First-principles data

With r2SCAN meta-GGA, we obtain for Sn5Ga2Y4 (space group #10) an elastic tensor component C46 of 0.5 GPa.
Calculations on Au2BaF12 (space group #115) with r2SCAN+rVV10 yield a ΔH_f of -1.72 eV/atom.
With r2SCAN+rVV10, we obtain for PaRb2OCl5 (space group #107) a ΔE_hull of 47 meV per atom, a cohesive energy of 4.49 eV/atom, a density of 3.78 g/cm3 and a formation energy with SOC of -2.505 eV/atom.
Calculations on Ti2BiLiO6 (space group #146) with r2SCAN meta-GGA yield an E(VB) − E(VB−1) of 0.66 eV.
Calculations on Sn3AuCa3Ge2 (space group #189) with r2SCAN meta-GGA yield a ΔH_f of -0.57 eV/atom.
With r2SCAN meta-GGA, we obtain for ZrHg3S2F6 (space group #164) an electron occupation of the 2p subshell per fluorine atom of 5.6 and a DOS-weighted average of E − E_VBM over occupied F 2p states of -2.35 eV.
With r2SCAN meta-GGA, we obtain for Al2ZnIrBa (space group #123) a mean ε2 over 800–2500 nm (interband only, no Drude term) of 6.1.
With r2SCAN meta-GGA, we obtain for Ba3ZnIrO6 (space group C2/c) a conduction-band effective mass 12° off the bc-plane normal of 3.8 m0, an effective mass m_n* for electrons 12° away from the c axis of 9.9 m0 and a b-axis electron effective mass of 15 m0.
Calculations on AgRhF4 (space group P21/c) with r2SCAN meta-GGA yield an electron occupation of the 4d subshell per silver atom of 9.9, a DOS-weighted average of E − E_VBM over occupied Ag 4d states of -1.55 eV, an electron occupation of the 4d subshell per rhodium atom of 7.1, a DOS-weighted average of E − E_VBM over occupied Rh 4d states of -2.61 eV, an electron occupation of the 2p subshell per fluorine atom of 5.6 and a DOS-weighted average of E − E_VBM over occupied F 2p states of -5.28 eV.
With r2SCAN meta-GGA, we obtain for KTaSi3O9 (space group P-6c2) an effective hole mass parallel to the ab plane of 7.3 m0 and a m*_h,∥c of 1.1 m0.
With r2SCAN+rVV10, we obtain for RbCuMnTe2 (space group I-4m2) a ΔE_hull of 0.0 meV per atom, a cohesive energy of 3.41 eV/atom, a density of 5.44 g/cm3 and a formation energy with SOC of -0.718 eV/atom.
Calculations on InZnCuLa (space group #216) with r2SCAN meta-GGA yield an absorption cross section per particle volume (C_abs/V) for a small sphere immersed in water, 400 to 700 nm of 20 μm²/μm³ and an absorption cross section per particle volume (C_abs/V) for a small sphere immersed in water, 700 to 1350 nm of 3.9 μm²/μm³.